DFT results

With r2SCAN+rVV10, we obtain for orthorhombic PdS₂(001) grown on orthorhombic KCuO₂(010) an interfacial work of separation of 0.279 J/m^2, a minimum atom–atom distance between film and substrate of 3.23 angstrom and an interface dipole of 1.85 eV.
With r2SCAN+rVV10, we obtain for C49 ZrSi₂(010) grown on cubic SrO(100) (remark: this method failed a lab check: work of separation) an interfacial work of separation of 2.25 J/m^2.
Calculations on rhombohedral ZnPdF₆(01-12) grown on antifluorite Li₂O(111) with r2SCAN+rVV10 yield an interfacial work of separation of 0.864 J/m^2, a minimum atom–atom distance between film and substrate of 1.93 angstrom and an interface dipole of 3.76 eV.
Calculations on rhombohedral Bi₂Te₂S(0001) grown on cubic PbS(111) with r2SCAN+rVV10 yield an interfacial work of separation of 0.298 J/m^2, a minimum atom–atom distance between film and substrate of 3.55 angstrom and an interface dipole of 0.0699 eV.
Calculations on rhombohedral LaSb₅O₁₂(10-14) grown on cubic SrZrO₃(110) with r2SCAN+rVV10 yield an interfacial work of separation of 1.50 J/m^2, a minimum atom–atom distance between film and substrate of 1.88 angstrom and an interface dipole of 0.0510 eV.
With r2SCAN+rVV10, we obtain for cubic InSb(111)B grown on rhombohedral Al₂O₃(0001), fit 3 an interfacial work of separation of 1.09 J/m^2, a minimum atom–atom distance between film and substrate of 2.18 angstrom and an interface dipole of -0.847 eV.
With r2SCAN+rVV10, we obtain for cubic InAs(111)A grown on orthorhombic MgB₄(100) an interfacial work of separation of 0.821 J/m^2 and a minimum atom–atom distance between film and substrate of 2.64 angstrom.
Calculations on R-3m As(0001) on F-43m AlP(110) with r2SCAN+rVV10 (remark: this method failed a lab check: work of separation) yield an interfacial work of separation of 0.306 J/m^2.
Calculations on hexagonal LaCu₂(10-11) grown on cubic BAs(110) with r2SCAN+rVV10 (remark: this method failed a lab check: work of separation) yield an interfacial work of separation of 2.04 J/m^2.
With r2SCAN+rVV10, we obtain for P6/mmm NbAu2(10-10) on Pbcn Mo2C(010) an interfacial work of separation of 4.92 J/m^2 and a minimum atom–atom distance between film and substrate of 2.12 angstrom.
Calculations on rhombohedral LaCuO₂(01-12) grown on trigonal AgScSe₂(10-12) with r2SCAN+rVV10 yield an interfacial work of separation of 0.990 J/m^2, a minimum atom–atom distance between film and substrate of 2.00 angstrom and an interface dipole of -1.84 eV.
Calculations on trigonal PtSe₂(0001) grown on cubic ZrMo₂(111) with r2SCAN+rVV10 yield an interfacial work of separation of 2.60 J/m^2, a minimum atom–atom distance between film and substrate of 2.53 angstrom and a work function of the film minus that of the substrate of 2.02 eV.